DFT results

MACE-MPA-0 (machine-learned potential) gives tetragonal TiCrN₂ (#123) a formation energy from the elements of -1.1 eV/atom.

PBEsol gives Au substituting for Ag in silver subfluoride (Ag2F) (P-3m1) (1 in 18) a density of states within about 0.4 eV of the Fermi energy of 0.123 states/eV per atom.

HSE03 gives substitutional Bi on the Ge site in tetragonal Zn₂SiGeAs₄ (#82) (on 1 of 4 sublattice sites) a calculated HOMO-LUMO energy gap ΔE_HL of 0.000 eV.

rev-vdW-DF2 predicts that the (100) facet of monoclinic PtNiSiGe (#4) (t_film = 10.8 Å) has a density of states within about 0.2 eV of the Fermi energy of 0.393 states/eV per atom.

LDA gives a sheet of MoSSe (P-3m1) (3 layers) (remark: doubtful) an electron affinity (EA) of 4.8 eV.

PET-OMAD-S (machine-learned potential) gives monoclinic WGeSi (#12) a G_VRH of 152.3 GPa and a Young's modulus (Voigt–Reuss–Hill average) of 364.4 GPa.

PBE gives the (001) facet of monoclinic Mg₂Zn (#15) (t_film = 12.5 Å) a density of states within about 0.2 eV of the Fermi energy of 0.359 states/eV per atom.

PBE predicts that a (0001) film of FeCo2 (about 12 Å thick ({111} on the underlying cubic axes), with Pt for the outermost Co) has a magnetization M of 1.6 Bohr magnetons per atom.

PBE gives geikielite (MgTiO₃) (#148) an a-axis length of 5.096 Å, a c-axis lattice parameter of 14.02 Å, a calculated density of 3.797 g/cc, a mean nearest-neighbor separation of 1.913 Å and a mean Mg–neighbor distance (6 nearest neighbors) of 2.120 Å. Experimentally, it has a = 5.086 Å (geikielite) and a density of 3.976 g/cm³ (geikielite, single crystal, natural mineral, may contain a little Fe, specific gravity).

r2SCAN predicts that Fe3Co2Ni7 (P2/m) has a density of states within about 0.4 eV of the Fermi energy of 0.538 states/eV per atom, a degree of spin polarisation around E_F of -46.84 % and a largest on-site spin moment of 3.101 μ_B.

PBEsol predicts that NaCl-type CdS has a calculated density of 6.077 g/cc, a mean nearest-neighbor separation of 2.703 Å and a mean Cd–neighbor distance (6 nearest neighbors) of 2.703 Å. In experiments on CdS (phase not stated), the density is 4.82 g/cm³ (single crystal, hexagonal, class 6mm).

PBEsol+D3 gives a two-dimensional structure of 1T-SnSe₂ (3 monolayers) an electron affinity (EA) of 5.2 eV. In the lab, SnSe2 (P-3m1) shows an electron affinity of 5.18 eV (n-type).